## amorphous HfO2 with 6.7×10¹⁴ OH/cm², reaction [C3H3N2]H* + HfCl4 → [C3H3N2]HfCl3* + HCl at a full inhibitor layer of imidazole (bound by imidazole + OH* → C3H3N2* + H2O; 3.3 per nm²), A = 1.19 nm², P = 10 Pa
transition-state theory on HSE06-D3(BJ)//r²SCAN+rVV10 results
remark: not checked against measurements; an unconfirmed saddle; one patch of a glass that a learned potential made; with estimated vibrations
common logarithm of the forward reaction rate coefficient (per second, from the adsorbed state) at 250 °C: -9.0

## bare TiN(100) slab, reaction LaCp3 → La(C5H5)2* + C5H5* (LaCp3 = tris(cyclopentadienyl)lanthanum), 1.16 nm² of surface per supercell
optB88-vdW//r²SCAN+rVV10 results
remark: not checked against measurements; the path was followed in a higher electronic state
adsorbed-product state energy with respect to the isolated reactants: -1.00 eV

## amorphous SiO2 with 4.1×10¹⁴ OH/cm², reaction Si(OH)(OtBu)3 → C12H27O4Si* + H* (by O-H scission; Si(OH)(OtBu)3 = tris(tert-butoxy)(hydroxy)silane) at a full inhibitor layer of (dimethylamino)trimethylsilane (bound by SiMe3(NMe2) + H* → SiC3H9* + C2H7N; 2.8 per nm²), less one molecule per cell,, 1.45 nm² of surface per supercell
rev-vdW-DF2//r²SCAN+rVV10 results
remark: not checked against measurements; one patch of a glass that a learned potential made; the slab has a lower form
transition-state energy referenced to the reactants at infinite separation: 0.95 eV
energy barrier with respect to the adsorbed state: 1.82 eV
shift of the transition-state energy by the inhibitor, inhibited less uninhibited surface, each at its best site: 1.13 eV
adsorbed-product state energy with respect to the isolated reactants: -0.66 eV

## a-WO3 with 4.1 OH/nm² (W native oxide model), reaction O-H* + Hf(NMe2)4 → O-Hf(NMe2)3* + HNMe2 (Hf(NMe2)4 = tetrakis(dimethylamido)hafnium) at a full inhibitor layer of 3-hexyne (bound by hexyne + H* → C6H11*; 2.7 per nm²), 1.46 nm² of surface per supercell
rev-vdW-DF2//r²SCAN+rVV10 results
remark: not checked against measurements; a surface atom is drawn up, over an unknown barrier; may be too low, as electrons probably enter the slab's coarsely sampled conduction band; one patch of a glass that a learned potential made
adsorbed-product state energy with respect to the isolated reactants: 1.06 eV
net reaction energy with reactants and products at infinite separation: 0.30 eV

## clean (0001) facet of Ru, bis(hexafluoroacetylacetonato)copper adsorbed on a full inhibitor layer of aniline (bound by aniline → C6H6N* + ½ H2; 1.9 per nm²), A = 1.57 nm², P = 10 Pa
transition-state theory on r²SCAN+rVV10 results
remark: not checked against measurements; with estimated vibrations
log10 of the equilibrium site occupancy (fraction of sites) by the intact molecule at 250 °C, neglecting reactions: 0.0

## W(110), with half a layer of O in threefold hollows (2×1), HfCl4 adsorbed on a full inhibitor layer of aniline (bound by aniline → C6H6N* + ½ H2; 3.5 per nm²), 1.70 nm² cell, gas at 10 Pa
transition-state theory on r²SCAN+rVV10 results
remark: not checked against measurements; with estimated vibrations
log10 of the equilibrium site occupancy (fraction of sites) by the intact molecule at 250 °C, neglecting reactions: -9.1

## clean (111) facet of Cu, reaction Ru(PhEt)(Et-chd) → Ru(PhEt)* + Et-chd* (Ru(PhEt)(Et-chd) = (1-ethyl-1,4-cyclohexadiene)(ethylbenzene)ruthenium) at a full inhibitor layer of 3-hexyne (bound by hexyne → C6H9* + ½ H2; 2.7 per nm²), 1.48 nm² of surface per supercell
optB88-vdW//r²SCAN+rVV10 results
remark: not checked against measurements; a surface atom is drawn up, over an unknown barrier; from a constrained structure, not a true saddle
transition-state energy referenced to the reactants at infinite separation: 2.60 eV
energy barrier with respect to the adsorbed state: 3.48 eV
shift of the transition-state energy by the inhibitor, inhibited less uninhibited surface, each at its best site: 2.78 eV